Simulation summary

| crystal | system | functional | remark | result |
|---|---|---|---|---|
| Si dangling bond (backed by one Ge, one O and one Si) with As in place of the Si near the interface of HfO2/SiO2 on Si0.75Ge0.25(001) strained to Si | 0.6 Å inside Si0.75Ge0.25 from interface 1, the top Si0.75Ge0.25 (001) surface capped by SiO2 | HSE | one site in one model; not checked against measurements | passivation reaction energy (negative if exothermic) exchanging atoms with grey As and Si (Fermi level at mid-gap of Si0.75Ge0.25) -0.03 eV |
| Si dangling bond (backed by two O and one Si) with As in place of the Si near the interface of SiO2 on Si(110) | within non-crystalline SiO2, 1.4 Å from interface no. 1 | HSE | one site in one model; not checked against measurements | passivation reaction energy (negative if exothermic) exchanging atoms with grey As and Si (Fermi level at mid-gap of Si) 1.23 eV |
| Si dangling bond (backed by two N and one O) with As in place of the Si near the interface of SiO2 on Si3N4 | within non-crystalline Si3N4, 0.7 Å from interface no. 2 | HSE | one site in one model; not checked against measurements | passivation reaction energy (negative if exothermic) exchanging atoms with grey As and Si (Fermi level at mid-gap of amorphous Si3N4) 1.03 eV |